First-principles data

With DFT-r2SCAN, we obtain for a (10-10)-oriented Cu4Zn3Al2 surface in P-3m1 (7.2-Å-thick slab) (remark: doubtful: the cells may differ in a second way, such as a distortion that only some of them made, so their differences needn't come from the stated change) a surface energy per unit area of 1.20 J/m².

Calculations on the (001) surface of Au8Sn in I4/mmm (6.1 Å film) with DFT-PBEsol yield a surface energy per unit area of 1.03 J/m².